Computed values

Task: estimate the DFT-r2SCAN result for Sc_Sb[0] (site 2 of 2) in scandium monoantimonide (ScSb) (P63/mmc, No. 194) (32-atom cell).
Answer: average outward breathing displacement of the defect's nearest neighbours 0.212 Å and maximum displacement of a host atom from its unrelaxed position 0.217 Å

Q: What does DFT-r2SCAN give for V_Ge[0] (site 1 of 8) in Ge2Si (Cm, No. 8) (72-atom cell) (remark: doubtful: a label or description may not fit the structure that was computed)?
A: The theoretical ε(lowest unoccupied) − ε(highest occupied) is 0.000 eV.

Task: estimate the MS-B86bl result for Ta5Fe (101) (P4/mmm, No. 123) (12.1 Å film).
Answer: magnetic moment per atom 0.11 μ_B/atom

Task: estimate the DFT-r2SCAN result for NbIr5 (P2/m, No. 10).
Answer: K0 344 GPa